First-principles data

With r2SCAN, we obtain for a dilute La solute in HfTi2C3 in Immm a La solution energy E<sub>sol</sub> of 4.10 eV, an enthalpy of solution of La at saturation of 4.67 eV and a ΔV per La atom of 13.0 Å^3.
Calculations on a dilute La solute in YZr4N6 in Cmcm with r2SCAN yield a La solution energy E<sub>sol</sub> of -2.82 eV, an enthalpy of solution of La at saturation of 0.14 eV and a ΔV per La atom of 5.5 Å^3.
Calculations on a dilute La impurity in D03 WTa<sub>3</sub> with r2SCAN yield a La solution energy E<sub>sol</sub> of 2.83 eV, an enthalpy of solution of La at saturation of 2.83 eV and a ΔV per La atom of 7.5 Å^3.